{"formula": "monoclinic Rb8I4Br3", "sg": "#12", "xc": "r2SCAN+rVV10", "nearest-neighbour Rb–Br distance [angstrom]": 3.47, "nearest-neighbour Rb–I distance [angstrom]": 3.56}
{"formula": "monoclinic Pt2Y6AsSe3", "sg": "#12", "xc": "r2SCAN", "nearest-neighbour Y–Pt distance [angstrom]": 2.82, "nearest-neighbour Y–As distance [angstrom]": 2.86, "nearest-neighbour Y–Se distance [angstrom]": 2.91}
{"formula": "monoclinic NiHg2Cs2Br8", "sg": "#12", "xc": "r2SCAN+U+rVV10", "nearest-neighbour Hg–Br distance [angstrom]": 2.47, "nearest-neighbour Ni–Br distance [angstrom]": 2.50, "nearest-neighbour Cs–Br distance [angstrom]": 3.54}
{"formula": "Ra2EuBiO6", "sg": "R-3", "xc": "r2SCAN", "nearest-neighbour Bi–O distance [angstrom]": 2.11, "nearest-neighbour Eu–O distance [angstrom]": 2.28, "nearest-neighbour Ra–O distance [angstrom]": 2.99}
{"formula": "Cs5Re2N6", "sg": "C2/c", "xc": "r2SCAN+rVV10", "nearest-neighbour Re–N distance [angstrom]": 1.77, "nearest-neighbour Cs–N distance [angstrom]": 3.03}
{"formula": "tetragonal GaLa5Ge2", "sg": "#140", "xc": "r2SCAN", "d_NN(Ge–Ge) [angstrom]": 2.77, "nearest-neighbour La–Ge distance [angstrom]": 3.13, "nearest-neighbour La–Ga distance [angstrom]": 3.34}
{"formula": "monoclinic TiPu3Na4S8", "sg": "#12", "xc": "r2SCAN", "nearest-neighbour Ti–S distance [angstrom]": 2.59, "nearest-neighbour Pu–S distance [angstrom]": 2.77, "nearest-neighbour Na–S distance [angstrom]": 2.88}
{"formula": "orthorhombic Ir5FeSc6", "sg": "#71", "xc": "r2SCAN", "nearest-neighbour Sc–Ir distance [angstrom]": 2.77, "nearest-neighbour Sc–Fe distance [angstrom]": 2.78}
{"formula": "rhombohedral Ce2H4Se", "sg": "#166", "xc": "r2SCAN", "nearest-neighbour Ce–H distance [angstrom]": 2.31, "nearest-neighbour H–Se distance [angstrom]": 3.05}
{"formula": "monoclinic Ni2MgO4", "sg": "#12", "xc": "r2SCAN+U", "nearest-neighbour Ni–O distance [angstrom]": 1.87, "nearest-neighbour Mg–O distance [angstrom]": 1.94}
{"formula": "triclinic Co3K6Cl14", "sg": "#1", "xc": "r2SCAN+U+rVV10", "nearest-neighbour Co–Cl distance [angstrom]": 2.17, "nearest-neighbour K–Cl distance [angstrom]": 3.00}
{"formula": "cubic In2La6C", "sg": "#225", "xc": "r2SCAN", "nearest-neighbour La–C distance [angstrom]": 2.52, "nearest-neighbour La–In distance [angstrom]": 3.65}
{"formula": "orthorhombic Al3Mn", "sg": "#62", "xc": "r2SCAN", "nearest-neighbour Mn–Al distance [angstrom]": 2.62}
{"formula": "monoclinic Cu3NaF8", "sg": "#12", "xc": "r2SCAN", "nearest-neighbour Cu–F distance [angstrom]": 1.91, "nearest-neighbour Na–F distance [angstrom]": 2.23}
{"formula": "orthorhombic NpZnLi2F8", "sg": "#65", "xc": "r2SCAN", "nearest-neighbour Li–F distance [angstrom]": 1.92, "nearest-neighbour Zn–F distance [angstrom]": 1.93, "nearest-neighbour Np–F distance [angstrom]": 2.11}
{"formula": "monoclinic ZnNi2Ba2", "sg": "#12", "xc": "r2SCAN+rVV10", "nearest-neighbour Ni–Zn distance [angstrom]": 2.46, "nearest-neighbour Ba–Ni distance [angstrom]": 2.85}